Relaxed structures from a DFT study of Cl2 adsorbed on hydroxylated monoclinic HfO2(-111), with 2.3 terminal OH, 2.3 bridging OH and 2.3 H2O per nm²

They can include metastable forms and reference structures, such as a clean host or a free molecule. Learned potentials proposed many of the starting structures, and made any amorphous part.

A slab (Cl2H24Hf36O84), relaxed in r2SCAN+rVV10 with the first 54 atoms held:
146
Lattice="11.8704 0 0 -4.9449 11.0328 0 0 0 28" pbc="T T F"
H 5.781 0.335 5.001
H 0.175 4.016 5.002
H 6.436 7.677 5
H 2.74 1.61 5.149
H 3.403 8.965 5.148
O 3.085 2.509 5.249
H 2.27 3.106 5.204
H 9.008 5.277 5.155
O -2.521 6.178 5.25
H 8.532 6.772 5.204
O 3.746 9.864 5.249
H 2.93 10.46 5.204
O 6.57 0.337 5.549
O 0.965 4.016 5.55
O 7.226 7.679 5.548
H 7.351 2.435 5.778
H 1.745 6.111 5.779
H -3.86 9.795 5.774
O 7.866 3.129 6.224
O 2.26 6.805 6.224
O -3.345 10.486 6.223
O 10.631 0.476 6.784
O 5.026 4.154 6.785
O -0.58 7.831 6.784
O 4.208 0.469 6.934
O -1.397 4.146 6.936
O 4.867 7.824 6.936
Hf 9.511 2.274 7.338
Hf 3.906 5.952 7.338
Hf -1.699 9.63 7.337
Hf 3.778 2.548 7.42
Hf -1.828 6.225 7.42
Hf 4.438 9.903 7.42
O 8.237 0.675 7.487
O 2.632 4.353 7.487
O -2.974 8.031 7.483
Hf 6.253 0.118 7.598
O 1.75 1.951 7.561
Hf 0.649 3.796 7.598
O 8.016 5.628 7.565
Hf 6.913 7.473 7.598
O 2.41 9.307 7.561
Hf 0.501 0.396 7.899
Hf 6.766 4.074 7.9
Hf 1.161 7.751 7.899
O 5.815 2.093 8.199
O 0.21 5.771 8.199
O 6.476 9.449 8.198
O -0.583 2.231 8.48
O 5.682 5.909 8.48
O 0.077 9.586 8.479
O 8.479 3.11 8.806
O 2.873 6.789 8.806
O -2.731 10.466 8.805
O 3.74 2.848 9.46
O -1.87 6.52 9.46
O 4.399 10.204 9.459
O 6.62 0.165 9.842
O 1.012 3.838 9.839
O 7.276 7.515 9.837
O 0.204 0.292 10.022
O 6.47 3.969 10.02
O 0.863 7.645 10.021
Hf 5.462 1.996 10.363
Hf -0.144 5.671 10.36
Hf 6.12 9.349 10.36
O 4.207 0.414 10.605
Hf -0.262 2.291 10.624
O -1.397 4.09 10.615
Hf 5.996 5.969 10.613
O 4.864 7.767 10.607
Hf 0.397 9.647 10.616
O 9.648 1.686 10.821
Hf 8.514 3.486 10.812
O 4.038 5.359 10.81
Hf 2.901 7.159 10.811
O -1.563 9.036 10.809
Hf -2.7 10.839 10.808
Hf 8.394 0.101 11.04
Hf 2.786 3.776 11.041
Hf -2.818 7.458 11.036
O 1.777 1.803 11.391
O 8.026 5.482 11.396
O 2.432 9.156 11.391
O 7.241 1.948 11.579
O 1.621 5.611 11.576
O -3.978 9.291 11.567
O 4.514 2.929 11.942
O -1.092 6.605 11.941
O 5.171 10.277 11.937
O -0.24 2.627 12.641
O 6.005 6.311 12.633
O 0.41 9.993 12.626
O 3.222 7.212 12.943
O -2.371 10.891 12.938
O 8.846 3.579 12.974
O 2.429 3.674 13.191
O -3.173 7.354 13.179
O 3.079 11.021 13.181
Hf 1.487 1.687 13.522
Hf 7.713 5.389 13.515
Hf 2.144 9.058 13.519
Hf 7.604 1.962 13.807
Hf 1.983 5.636 13.809
O 0.895 7.496 13.85
Hf -3.62 9.32 13.802
O 0.239 0.124 13.854
O 5.614 1.412 13.891
O 6.502 3.816 13.869
O -0.022 5.094 13.932
O 6.269 8.754 13.899
Hf 4.47 3.222 13.979
Hf -1.12 6.943 13.969
Hf 5.131 10.575 13.972
Hf -1.259 3.482 14.12
Hf 4.981 7.18 14.104
Hf -0.604 10.862 14.094
O 9.645 1.584 14.427
O 4.027 5.293 14.482
O -1.57 8.979 14.478
O 3.231 1.62 14.632
O 3.878 8.972 14.632
O 9.449 5.39 14.685
O 0.418 2.614 15.178
O 6.639 6.335 15.2
O 1.047 10.009 15.192
H 7.157 7.038 15.631
H 1.565 10.709 15.63
H 0.908 3.288 15.678
O 7.265 1.667 15.838
O -3.941 9.058 15.846
O 1.665 5.428 15.855
H 5.968 2.598 16.188
O 5.163 3.21 16.154
H 0.362 6.341 16.203
O -0.447 6.946 16.153
H 6.617 9.998 16.204
O 5.786 10.565 16.155
H 5.521 4.098 16.291
H -0.098 7.84 16.275
H 11.009 0.436 16.361
H 8.028 1.689 16.426
H 2.453 5.427 16.406
H -3.152 9.055 16.396
Cl 9.623 4.143 16.539
Cl 9.876 2.668 18.015

A slab (Cl2H24Hf36O84), relaxed in r2SCAN+rVV10 with the first 54 atoms held:
146
Lattice="11.8704 0 0 -4.9449 11.0328 0 0 0 28" pbc="T T F"
H 5.781 0.335 5.001
H 0.175 4.016 5.002
H 6.436 7.677 5
H 2.74 1.61 5.149
H 3.403 8.965 5.148
O 3.085 2.509 5.249
H 2.27 3.106 5.204
H 9.008 5.277 5.155
O -2.521 6.178 5.25
H 8.532 6.772 5.204
O 3.746 9.864 5.249
H 2.93 10.46 5.204
O 6.57 0.337 5.549
O 0.965 4.016 5.55
O 7.226 7.679 5.548
H 7.351 2.435 5.778
H 1.745 6.111 5.779
H -3.86 9.795 5.774
O 7.866 3.129 6.224
O 2.26 6.805 6.224
O -3.345 10.486 6.223
O 10.631 0.476 6.784
O 5.026 4.154 6.785
O -0.58 7.831 6.784
O 4.208 0.469 6.934
O -1.397 4.146 6.936
O 4.867 7.824 6.936
Hf 9.511 2.274 7.338
Hf 3.906 5.952 7.338
Hf -1.699 9.63 7.337
Hf 3.778 2.548 7.42
Hf -1.828 6.225 7.42
Hf 4.438 9.903 7.42
O 8.237 0.675 7.487
O 2.632 4.353 7.487
O -2.974 8.031 7.483
Hf 6.253 0.118 7.598
O 1.75 1.951 7.561
Hf 0.649 3.796 7.598
O 8.016 5.628 7.565
Hf 6.913 7.473 7.598
O 2.41 9.307 7.561
Hf 0.501 0.396 7.899
Hf 6.766 4.074 7.9
Hf 1.161 7.751 7.899
O 5.815 2.093 8.199
O 0.21 5.771 8.199
O 6.476 9.449 8.198
O -0.583 2.231 8.48
O 5.682 5.909 8.48
O 0.077 9.586 8.479
O 8.479 3.11 8.806
O 2.873 6.789 8.806
O -2.731 10.466 8.805
O 3.74 2.847 9.46
O -1.87 6.519 9.46
O 4.398 10.204 9.459
O 6.62 0.165 9.843
O 1.013 3.838 9.839
O 7.276 7.515 9.837
O 0.204 0.292 10.022
O 6.47 3.969 10.02
O 0.863 7.645 10.021
Hf 5.462 1.996 10.363
Hf -0.144 5.671 10.36
Hf 6.12 9.348 10.36
O 4.208 0.413 10.605
Hf -0.262 2.29 10.624
O -1.397 4.09 10.616
Hf 5.996 5.969 10.613
O 4.864 7.767 10.608
Hf 0.397 9.647 10.616
O 9.648 1.686 10.82
Hf 8.514 3.486 10.812
O 4.038 5.359 10.809
Hf 2.901 7.159 10.811
O -1.563 9.036 10.808
Hf -2.7 10.839 10.808
Hf 8.394 0.101 11.04
Hf 2.786 3.776 11.041
Hf -2.818 7.457 11.036
O 1.778 1.803 11.39
O 8.026 5.482 11.396
O 2.432 9.156 11.392
O 7.242 1.948 11.579
O 1.622 5.61 11.577
O -3.978 9.291 11.567
O 4.514 2.929 11.942
O -1.091 6.605 11.941
O 5.171 10.277 11.937
O -0.24 2.625 12.64
O 6.005 6.31 12.633
O 0.41 9.991 12.627
O 3.221 7.211 12.943
O -2.371 10.89 12.938
O 8.846 3.579 12.974
O 2.429 3.673 13.19
O -3.173 7.353 13.179
O 3.079 11.02 13.181
Hf 1.487 1.686 13.522
Hf 7.713 5.388 13.515
Hf 2.144 9.057 13.52
Hf 7.604 1.961 13.806
Hf 1.983 5.635 13.809
Hf -3.62 9.319 13.803
O 0.239 0.123 13.855
O 5.614 1.411 13.891
O 6.502 3.815 13.87
O -0.022 5.093 13.93
O 0.895 7.495 13.853
O 6.268 8.753 13.898
Hf 4.471 3.222 13.979
Hf -1.12 6.942 13.969
Hf 5.131 10.575 13.972
Hf -1.259 3.481 14.119
Hf 4.981 7.179 14.105
Hf -0.604 10.86 14.095
O 9.645 1.583 14.427
O 4.027 5.292 14.483
O -1.569 8.978 14.479
O 3.231 1.619 14.632
O 3.878 8.971 14.632
O 9.449 5.389 14.686
O 0.419 2.613 15.177
O 6.639 6.335 15.2
O 1.048 10.009 15.192
H 7.157 7.039 15.63
H 1.565 10.71 15.63
H 0.909 3.287 15.677
O 7.266 1.666 15.839
O -3.942 9.056 15.846
O 1.663 5.421 15.855
H 5.968 2.595 16.188
O 5.162 3.207 16.155
H 0.359 6.332 16.203
O -0.448 6.939 16.154
H 6.617 9.997 16.204
O 5.787 10.564 16.155
H 5.52 4.095 16.292
H -0.096 7.832 16.278
H 11.009 0.435 16.362
H 8.031 1.69 16.425
H 2.45 5.419 16.407
H -3.153 9.053 16.395
Cl 9.634 4.142 16.538
Cl 9.898 2.663 18.009

A slab (Cl2H24Hf36O84), relaxed in r2SCAN+rVV10 with the first 54 atoms held:
146
Lattice="11.8704 0 0 -4.9449 11.0328 0 0 0 28" pbc="T T F"
H 5.781 0.335 5.001
H 0.175 4.016 5.002
H 6.436 7.677 5
H 2.74 1.61 5.149
H 3.403 8.965 5.148
O 3.085 2.509 5.249
H 2.27 3.106 5.204
H 9.008 5.277 5.155
O -2.521 6.178 5.25
H 8.532 6.772 5.204
O 3.746 9.864 5.249
H 2.93 10.46 5.204
O 6.57 0.337 5.549
O 0.965 4.016 5.55
O 7.226 7.679 5.548
H 7.351 2.435 5.778
H 1.745 6.111 5.779
H -3.86 9.795 5.774
O 7.866 3.129 6.224
O 2.26 6.805 6.224
O -3.345 10.486 6.223
O 10.631 0.476 6.784
O 5.026 4.154 6.785
O -0.58 7.831 6.784
O 4.208 0.469 6.934
O -1.397 4.146 6.936
O 4.867 7.824 6.936
Hf 9.511 2.274 7.338
Hf 3.906 5.952 7.338
Hf -1.699 9.63 7.337
Hf 3.778 2.548 7.42
Hf -1.828 6.225 7.42
Hf 4.438 9.903 7.42
O 8.237 0.675 7.487
O 2.632 4.353 7.487
O -2.974 8.031 7.483
Hf 6.253 0.118 7.598
O 1.75 1.951 7.561
Hf 0.649 3.796 7.598
O 8.016 5.628 7.565
Hf 6.913 7.473 7.598
O 2.41 9.307 7.561
Hf 0.501 0.396 7.899
Hf 6.766 4.074 7.9
Hf 1.161 7.751 7.899
O 5.815 2.093 8.199
O 0.21 5.771 8.199
O 6.476 9.449 8.198
O -0.583 2.231 8.48
O 5.682 5.909 8.48
O 0.077 9.586 8.479
O 8.479 3.11 8.806
O 2.873 6.789 8.806
O -2.731 10.466 8.805
O 3.738 2.848 9.459
O -1.867 6.526 9.459
O 4.399 10.203 9.462
O 6.618 0.16 9.839
O 1.014 3.837 9.838
O 7.279 7.52 9.84
O 0.207 0.29 10.023
O 6.47 3.97 10.021
O 0.864 7.65 10.021
Hf 5.462 1.995 10.36
Hf -0.143 5.671 10.358
Hf 6.121 9.35 10.36
O 4.204 0.414 10.603
Hf -0.263 2.291 10.62
O -1.397 4.09 10.607
Hf 6 5.97 10.617
O 4.865 7.771 10.603
Hf 0.394 9.65 10.623
O 9.648 1.681 10.814
Hf 8.51 3.482 10.811
O 4.042 5.363 10.816
Hf 2.902 7.165 10.809
O -1.566 9.039 10.818
Hf -2.699 10.842 10.811
Hf 8.391 0.102 11.042
Hf 2.788 3.78 11.039
Hf -2.817 7.454 11.038
O 1.771 1.804 11.4
O 8.037 5.48 11.393
O 2.428 9.163 11.399
O 7.234 1.936 11.571
O 1.626 5.618 11.567
O -3.979 9.293 11.584
O 4.515 2.926 11.937
O -1.094 6.6 11.936
O 5.178 10.281 11.947
O -0.248 2.633 12.636
O 6.023 6.332 12.626
O 0.411 10.014 12.637
O 8.842 3.54 12.943
O 3.227 7.224 12.94
O -2.379 10.9 12.949
O 8.039 0.001 13.191
O 2.429 3.685 13.182
O -3.177 7.348 13.185
Hf 1.483 1.702 13.532
Hf 7.751 5.377 13.521
Hf 2.137 9.06 13.526
Hf 7.599 1.967 13.81
O 6.506 3.819 13.839
Hf 1.99 5.647 13.803
Hf -3.61 9.318 13.795
O 0.246 0.129 13.905
O 5.618 1.413 13.921
O 0.005 5.089 13.904
O 0.894 7.497 13.851
O 6.274 8.77 13.929
Hf 4.476 3.235 13.968
Hf -1.132 6.9 13.968
Hf 5.133 10.581 13.976
Hf -1.267 3.499 14.103
Hf 4.991 7.178 14.091
Hf -0.614 10.864 14.114
O 9.647 1.614 14.481
O 4.033 5.305 14.471
O -1.57 8.964 14.457
O 3.238 1.653 14.602
O 9.488 5.303 14.638
O 3.881 8.982 14.633
O 0.392 2.656 15.198
O 6.64 6.315 15.196
O 1.04 10.001 15.205
H 7.15 7.021 15.631
H 0.909 3.339 15.66
H 1.554 10.688 15.662
O 1.666 5.417 15.849
O 7.287 1.756 15.857
O -3.887 8.94 15.872
O 5.179 3.306 16.143
H 5.977 2.694 16.204
H 5.546 4.2 16.212
H 0.356 6.339 16.203
O -0.453 6.942 16.152
O 5.767 10.572 16.189
H 11.142 0.397 16.317
H -0.1 7.837 16.254
H -3.085 8.651 16.321
H 6.499 9.918 16.291
H 8.077 1.751 16.404
H 2.453 5.405 16.402
Cl -2.925 11.011 16.982
Cl 2.788 1.642 17.867
